{"compound": "a free-standing (010) film of 6 cation layers cut from monoclinic (P21/c) Hf0.5Zr0.5O2", "system": "Hf and Zr in alternate planes, in-plane lattice relaxed, with areas as cut, bare", "method": "one-shot HSE06 on r2SCAN+rVV10 orbitals and geometries", "remark": "not checked against measurements; the k-mesh can miss a band edge", "ionisation energy I measured to the upper of the slab's two vacuum levels [eV]": 9.06, "ionisation energy on the lower-vacuum-level side [eV]": 9.03, "EA (higher-vacuum-level surface) [eV]": 3.70, "electron affinity E_ea of the termination with the lower vacuum energy [eV]": 3.67, "calculated band gap (counting any surface states) [eV]": 5.4}